Simulation summary

According to r2SCAN+rVV10, C12H32CuLi2O18 [P1] has a fully spin-polarised energy range at the top of the valence band of 0.58 eV and a width of the fully spin-polarized energy window above the CBM of 2.19 eV. At the r2SCAN+U level, CsIrO6Pu [C2/m, monoclinic] shows an average Bader volume of Cs of 38.0 Å3, an average Bader volume of Pu of 14.8 Å3, an average Bader volume of Ir of 10.8 Å3 and an average Bader volume of O of 14.7 Å3. At the r²SCAN level, Eu2F8Rb [C2/m, monoclinic] shows a largest local spin moment inside an integration sphere of 5.64 Bohr magnetons. At the r²SCAN level, CoFe4Ni [C2/m, monoclinic] shows an elastic constant C11 of 266 GPa, an elastic constant C12 of 163 GPa, an elastic constant C13 of 119 GPa, an elastic constant C22 of 224 GPa, an elastic constant C23 of 181 GPa and an elastic constant C33 of 268 GPa. At the HSE level, C10H10Br2CdN2S2 [Fdd2, orthorhombic] shows a theoretical E_gap of 3.56 eV. According to r²SCAN, Sc12Co6Rh [Im-3] has a J_s of 0.020 T and a DOS spin polarization at E_F of -36 %. At the r²SCAN level, Au5CuIn2 [Pbam, orthorhombic] shows an ε_2 at 3 eV excluding the intraband (Drude) term of 7.6 and an ε_2 at 5 eV excluding the intraband (Drude) term of 4.5. According to r²SCAN, CrMo6W2 [P-3m1, trigonal] has an average QTAIM charge of W of -0.16 e, an average QTAIM charge of Mo of 0.00 e and an average QTAIM charge of Cr of 0.30 e. At the r²SCAN level, Ag2Pd6Sn [C2/m, monoclinic] shows an enthalpy of formation of -0.23 eV per atom. At the r²SCAN level, LiMo2NpO8 [C2, monoclinic] shows a magnetic moment per atom of 0.00 Bohr magnetons per atom. At the r2SCAN+rVV10 shifted to the HSE06 gap level, Bi4Th3 [I-43d, cubic] shows an optical absorption coefficient for vertical transitions at a wavelength of 589 nm of 48 per μm and an ideal solar cell efficiency for a 0.5 μm thick absorber with direct absorption only of 3.1 %. At the r²SCAN level, MnPd3Zn [Cmcm] shows an average Bader volume of Mn of 10.7 Å3, an average Bader volume of Pd of 16.8 Å3 and an average Bader volume of Zn of 11.4 Å3. At the r²SCAN level, HfLaP2 [R-3m, rhombohedral] shows an elastic constant C11 of 187 GPa, an elastic constant C12 of 52.8 GPa, an elastic constant C13 of 78.9 GPa, an elastic constant C33 of 184 GPa, an elastic constant C44 of 90.4 GPa and an elastic constant C14 of 30.5 GPa. According to HSE, KAuF4 (potassium tetrafluoroaurate(III)) [I4/mcm, tetragonal] has a theoretical E_gap of 4.60 eV. At the r²SCAN level, La3MgS8Y3 [R-3m, rhombohedral] shows a minimum magnesium–sulfur bond distance d_min of 2.68 Å, a minimum yttrium–sulfur bond distance d_min of 2.75 Å and a minimum lanthanum–sulfur bond distance d_min of 2.91 Å. According to r2SCAN+U, Co3Li4NiO16P4 [Pm, monoclinic] has a number of 3d electrons per nickel atom in filled states of 8.2, a centre of gravity of the occupied Ni 3d states with respect to the top of the valence band of -3.09 eV, a number of 3d electrons per cobalt atom in filled states of 7.2, a centre of gravity of the occupied Co 3d states with respect to the top of the valence band of -2.59 eV, a number of 3p electrons per phosphorus atom in filled states of 1.1 and a centre of gravity of the occupied P 3p states with respect to the top of the valence band of -6.17 eV.